Calculated properties

r2SCAN gives monoclinic MgMn2N2 (C2/m, no. 12) a largest atomic moment of 2.94 μB, a magnetisation of 0.00 T, a size of the spin polarisation at Fermi level of 0.0 % and a lead of parallel spins over the best other order of -423 meV per magnetic atom.

Experimentally, Cr2S3 (β, R-3) has an ordered moment of 1.36 μB (for Cr, 4.2 K, Cr II site). r²SCAN+rVV10 predicts that orthorhombic chromium(III) sulfide (Cr2S3) (Immm, no. 71) has a largest atomic moment of 2.71 μB, a magnetisation of 0.00 T and a lead of parallel spins over the best other order of -44.3 meV per magnetic atom.

r²SCAN+rVV10 gives cubic thorium monoantimonide (ThSb) (Pm-3m, no. 221) a largest atomic moment of 0.34 μB, a magnetisation of 0.14 T, a size of the spin polarisation at Fermi level of 3 % and a lead of parallel spins over the best other order of 22 meV per magnetic atom.

r2SCAN gives orthorhombic LiCaFeAs2 (Cmc21, no. 36) a largest atomic moment of 3.18 μB, a magnetisation of 0.00 T and a lead of parallel spins over the best other order of -432.7 meV per magnetic atom.